Simulation summary

crystal; symmetry; case; method; result; experiment
Al3CuNi4; P4/mmm; -; r²SCAN; "theoretical density 6.851 g/cc; mean nearest-neighbour distance 2.457 Å; lattice parameter a 3.987 Å; lattice parameter c 5.782 Å; mean distance between the copper site and the 12 closest atoms 2.588 Å"; -
Cu4Co8Nb3Hf; Pm-3m; keeping the HfNb3Co8Al4 lattice; PBEsol+DMFT; "maximum long-time d-shell magnetic moment in the paramagnetic phase 0.171 Bohr magnetons; largest unscreened (instantaneous) d-shell local moment 1.738 Bohr magnetons; QP mass enhancement 1.435"; -
GeSeTe; I2_12_12_1; -; evGW0@r2SCAN; calculated bandgap energy 1.97 eV; -
SnZnCu2S4; Ama2; +1.6% axial strain in the [100] direction; r²SCAN; "reflectance R at λ = 589 nm 22.37 %; n at 589 nm 2.641; 589 nm extinction coefficient 0.592; n at 193 nm 2.485; 193 nm extinction coefficient 1.734"; unstrained SnZnCu2S4 (I-4): refractive index = 2.812 (at 619.9 nm, 300 K, spectroscopic ellipsometry)
V2WZrC4; C2/m; -; r²SCAN; Debye temperature from elastic wave velocities 715.6 K; -
Si2HCl5; P2_1/c; at p = 0.5 GPa; vdW-DF2; mh* (harmonic average over directions) 2.574 m_0; -
Ag4SiGeS6; P1; -; MACE-MPA-0 (machine-learned potential); mean atomic volume 22.4 Å³ per atom; -
VW3S8; P-6m2; -; rev-vdW-DF2; "theoretical density 6.701 g/cc; mean nearest-neighbour distance 2.400 Å; lattice parameter a 3.168 Å; lattice parameter c 24.48 Å; mean distance between the vanadium site and the 6 closest atoms 2.353 Å"; -